Computed values

Sr3CuZn2Si3 [No. 63] by LDA -> shear modulus μ 42 GPa, tensile modulus 104 GPa
MoSi2 [Pnma] by r2SCAN -> formation energy per atom -0.5 eV per atom; vs expt.: MoSi2 (tetragonal, I4/mmm): formation enthalpy = -131.9 kJ/mol
Ag2HgGeSe2S2 [No. 5] by HSE06 -> calculated smallest valence-to-conduction band separation at the same k-point 1.08 eV, calculated electronic band gap E_g with SOC included 1.04 eV
Hg2Mo3I7Br [No. 2] by r2SCAN+rVV10 -> bulk modulus 13 GPa
Fe4BAs2 [No. 140] by r2SCAN -> mean atomic volume 12 Å³/atom
(150)-oriented Na10LiAl11O22 surface [No. 8] by r2SCAN (remark: may be polar) -> surface energy γ 1.4 J/m²
BaInSe [P4/nmm] by HSE06 -> calculated electronic band gap 0.0 eV
Fe2NiRu [No. 225] by r2SCAN -> formation energy per atom 0.0 eV per atom
Sr2ZnS3 [No. 62] by HSE06 -> magnetic moment 0.0 Bohr magnetons per atom
Sc5MgCu4 [No. 83] by r2SCAN -> formation energy per atom -0.2 eV per atom
Lu2MnCo5B2 [No. 127] by r2SCAN (remark: the magnetic order is undecided) -> magnetic moment 0.0 Bohr magnetons per atom
NaLi2Sc6W9Mo4 [P4/mmm] by r2SCAN -> mean atomic volume 19 Å³/atom